First-principles data

Within r²SCAN+U, Cu₃Ti₂Nb₂O₁₂ in Pn-3 is found to have a largest atomic moment of 0.69 μB, a magnetisation of 0.00 T and a lead of parallel spins over the best other order of -4.5 meV per magnetic atom.

Within hybrid DFT (HSE06), WAsS in R-3m is found to have a computed band gap of 0.70 eV.

AlZr₁₂Sn₂RuO₃₂ in Fmm2 was studied in DFT (r2SCAN), where its magnetic moment equals 0.00 μB per atom.

RhIr₄ in I4/m was studied in DFT-PBEsol, where its formation energy equals -0.02 eV per atom.

The (311) surface of Ni4B3 in Pnma (no spin) was studied in DFT-PBEsol, where its surface energy equals 2.58 J/m².

Within DFT (r2SCAN), Ca₈As₂S₅ in Cmc2₁ is found to have a magnetic moment of 0.00 μB per atom.

Within hybrid DFT (HSE06), YCu₃I₆ in P-31c is found to have a computed band gap of 3.24 eV.

NaLa3GeSe3 in I4132 was studied in DFT (r2SCAN), where its density equals 5.29 g/cm³, its energy above competing phases equals 3 meV/atom and its cohesive energy equals 4.90 eV/atom.

Within hybrid DFT (HSE06), Cu₂AlBS₄ in I-4 is found to have a computed least direct gap of 3.02 eV, a density of 3.72 g/cm³ and an energy above competing phases of 12 meV/atom.

lanthanum lutetium oxide in Cm was studied in DFT (r2SCAN), where its formation energy equals -3.72 eV per atom.

Within hybrid DFT (HSE06), Ba₄Sr₄Ca₄H₅F₁₉ in C2 is found to have a formation energy of -3.26 eV per atom.

Within DFT (r2SCAN), the (0001) surface of Hf3N in R-3m is found to have a surface energy of 2.08 J/m².

Within the study of doping limits (r²SCAN, against HSE06's band edges), Li₃AgIn₄S₈ in P-4 is found to have a p-type doping limit above the valence-band top of 0.61 eV, a n-type doping limit below the conduction-band bottom of 0.35 eV and a lower doping limit of 0.35 eV.

Within DFT (r2SCAN), Li3Cd2SbO6 in C2/m is found to have a density of 5.73 g/cm³, an energy above competing phases of 26 meV/atom and a cohesive energy of 3.95 eV/atom.

Within DFT (r2SCAN), CaInN in P4/nmm is found to have a bulk modulus of 77 GPa.

the ThZrBi(001) surface in I4/mmm was studied in DFT-PBEsol, where its work function equals 2.82 eV.

Within r²SCANh, Li₂Ba₂AgAsTe₂ in P6₃/mmc is found to have a computed band gap of 1.45 eV.

Within DFT (r2SCAN), Zr₃Ti₃Mo₄Te₃Se₇S₁₀ in P3 is found to have a density of 4.74 g/cm³, an energy above competing phases of 20 meV/atom, a cohesive energy of 4.78 eV/atom and a states at Fermi level of 0.10 per eV per atom.

In experiments on SiS2 (Ibam), the density is 2.02 g/cm³ (orthorhombic). Within HSE06+D3, orthorhombic silicon disulfide is found to have a computed least direct gap of 4.24 eV, a density of 2.20 g/cm³ and an energy above competing phases of 9 meV/atom.

Within hybrid DFT (HSE06), AgCuZrTe₃ in C2/m is found to have a computed least direct gap of 0.82 eV and a computed band gap with spin-orbit coupling of 0.53 eV.

Within r²SCAN+rVV10, Ag₈PbMg₂₅In₆Te₄₀ in P-4 is found to have a density of 4.63 g/cm³, an energy above competing phases of 34 meV/atom and a cohesive energy of 3.10 eV/atom.

Within r²SCAN+rVV10, radium chloride in Fm-3m (spin-restricted) is found to have a formation energy of -2.94 eV per atom.

Within DFT (r2SCAN), V₂W₂IrPt₃ in I-4m2 is found to have a volume of 14.5 Å³ per atom.

TaWGe in P-62m was studied in DFT (r2SCAN), where its volume equals 15.9 Å³ per atom.